DFT results

Crystal  Space group  Functional  Result
orthorhombic Cs2 Pt1 Se2  Immm  the study of doping limits (r2SCAN+rVV10, against HSE06's band edges)  p-type doping limit above the valence-band top -2.26 eV; n-type doping limit below the conduction-band bottom 0.29 eV; higher doping limit 0.29 eV
orthorhombic O8 Ti3 Zr1  C222  the study of doping limits (r2SCAN, against HSE06's band edges)  p-type doping limit above the valence-band top 1.89 eV; n-type doping limit below the conduction-band bottom -0.56 eV
tetragonal Ba2 Hg1 O6 W1  I4/m  the study of doping limits (r2SCAN, against HSE06's band edges)  p-type doping limit above the valence-band top 1.42 eV; n-type doping limit below the conduction-band bottom 1.53 eV
orthorhombic Ba1 S4 Y2  Pnma  the study of doping limits (r2SCAN+rVV10, against HSE06's band edges)  p-type doping limit above the valence-band top -0.24 eV; n-type doping limit below the conduction-band bottom -1.04 eV
triclinic Al2 Cu1 Ge4 Li1 N8  P1  the study of doping limits (r2SCAN, against HSE06's band edges)  p-type doping limit above the valence-band top 0.76 eV; n-type doping limit below the conduction-band bottom 1.06 eV; lower doping limit 0.76 eV
hexagonal C1 N2 Sr1  P6_3/mmc  the study of doping limits (r2SCAN, against HSE06's band edges)  p-type doping limit above the valence-band top 1.24 eV; n-type doping limit below the conduction-band bottom -0.54 eV
triclinic Al2 Mg5 Na4 P8 Si1  P1  the study of doping limits (r2SCAN, against HSE06's band edges)  p-type doping limit above the valence-band top 0.95 eV; n-type doping limit below the conduction-band bottom 0.90 eV; lower doping limit 0.90 eV
MgInPTe  Pmn21  the study of doping limits (r2SCAN+rVV10, against HSE06's band edges)  p-type doping limit above the valence-band top 0.62 eV; n-type doping limit below the conduction-band bottom 0.04 eV; lower doping limit 0.04 eV
rhombohedral Ag2 S4 Sr3  R-3m  the study of doping limits (r2SCAN+rVV10, against HSE06's band edges)  p-type doping limit above the valence-band top 0.31 eV; n-type doping limit below the conduction-band bottom 1.05 eV; lower doping limit 0.31 eV
monoclinic Cu1 Li4 Na1 Sb2  Cc  the study of doping limits (r2SCAN, against HSE06's band edges)  p-type doping limit above the valence-band top -0.93 eV; n-type doping limit below the conduction-band bottom 0.84 eV
hexagonal Cu3 Li1 O8 P4 Y8  P6_3mc  the study of doping limits (r2SCAN, against HSE06's band edges)  p-type doping limit above the valence-band top -1.07 eV; n-type doping limit below the conduction-band bottom 1.43 eV
orthorhombic Al1 In1 N2  Pna2_1  the study of doping limits (r2SCAN, against HSE06's band edges)  p-type doping limit above the valence-band top 0.28 eV; n-type doping limit below the conduction-band bottom -1.32 eV; higher doping limit 0.28 eV
tetragonal Br1 P1 S2 Zn4  I-4  the study of doping limits (r2SCAN, against HSE06's band edges)  p-type doping limit above the valence-band top 1.18 eV; n-type doping limit below the conduction-band bottom 1.19 eV; lower doping limit 1.18 eV
orthorhombic In1 O5 Sb1 Zn1  Cmc2_1  the study of doping limits (r2SCAN, against HSE06's band edges)  p-type doping limit above the valence-band top 1.86 eV; n-type doping limit below the conduction-band bottom -0.13 eV
monoclinic Al4 In4 S5 Se3  Cc  the study of doping limits (r2SCAN, against HSE06's band edges)  p-type doping limit above the valence-band top 0.83 eV
rock-salt ZnO  -  the study of doping limits (r2SCAN, against HSE06's band edges)  p-type doping limit above the valence-band top 0.71 eV; n-type doping limit below the conduction-band bottom -0.46 eV